Simulation summary

| crystal | symmetry | theory | result |
|---|---|---|---|
| Hg4SSeTe2 | P3m1 | DFT-PBE | isotropic shear modulus μ (Hill approximation) 12.23 GPa; Hill-averaged Young's modulus 33.15 GPa; elastic tensor component C11 54.20 GPa; elastic tensor component C12 32.78 GPa; elastic tensor component C13 25.49 GPa; elastic tensor component C33 67.20 GPa |
| Mg₄O₈SiSn | No. 216 | DFT (r2SCAN) | isotropic shear modulus μ (Hill approximation) 86.89 GPa; Hill-averaged Young's modulus 222.0 GPa; elastic tensor component C11 255.4 GPa; elastic tensor component C12 121.4 GPa; elastic tensor component C44 103.4 GPa |
| Li3P | Fm-3m | DFT-PBE | isotropic shear modulus μ (Hill approximation) 37.78 GPa; Hill-averaged Young's modulus 88.50 GPa; elastic tensor component C11 67.33 GPa; elastic tensor component C12 33.64 GPa; elastic tensor component C44 64.30 GPa |
| Cu₂Ni₂Rh | No. 139 | PET-OMat-S (machine-learned potential) | isotropic shear modulus μ (Hill approximation) 64.43 GPa; Hill-averaged Young's modulus 172.8 GPa; elastic tensor component C11 273.2 GPa; elastic tensor component C12 123.1 GPa; elastic tensor component C13 159.9 GPa; elastic tensor component C33 202.1 GPa |